| Compound | Space group | Functional | Remark | Result |
|---|---|---|---|---|
| trigonal Ga8TeSe7 | P3m1 | GLLB-SC | - | hole conductivity effective mass (directional harmonic mean) 0.287 m_e |
| triclinic Al2Cd2ZnSe6 | P1 | PBEsol | - | hole conductivity effective mass (directional harmonic mean) 0.636 m_e; G_VRH 17.58 GPa; Young's modulus (Voigt–Reuss–Hill average) 45.62 GPa; maximum zone-centre vibrational frequency of the computational cell 350.9 cm-1; mixing enthalpy with respect to R3 Zn3Al2Se6 and R3 Cd3Al2Se6 1.477 meV per atom; Poisson's ratio (Hill) 0.298 |
| tetragonal CdAuAgGeTe4 | I-4 | HISS | - | hole conductivity effective mass (directional harmonic mean) 0.179 m_e |
| tetragonal TaCs2SI5 | I4mm | rMS-RPBEl | doubtful | hole conductivity effective mass (directional harmonic mean) 1.735 m_e |
| trigonal Al3PAsSb | P3m1 | PBEsol | - | hole conductivity effective mass (directional harmonic mean) 0.247 m_e; G_VRH 36.50 GPa; Young's modulus (Voigt–Reuss–Hill average) 92.85 GPa; elastic stiffness constant C11 122.3 GPa; elastic stiffness constant C12 42.34 GPa |
| orthorhombic MgCaSeS | Amm2 | LDA | doubtful | hole conductivity effective mass (directional harmonic mean) 0.422 m_e |
| monoclinic Y2NBr3 | C2/m | PBEsol | - | hole conductivity effective mass (directional harmonic mean) 2.801 m_e; G_VRH 11.74 GPa; Young's modulus (Voigt–Reuss–Hill average) 28.86 GPa; maximum zone-centre vibrational frequency of the computational cell 586.0 cm-1; Poisson's ratio (Hill) 0.229; aggregate compressional wave velocity V_P 2.699 km/s |
| Cs3LiMoWO8 | P3m1 | PBEsol | doubtful | hole conductivity effective mass (directional harmonic mean) 6.457 m_e |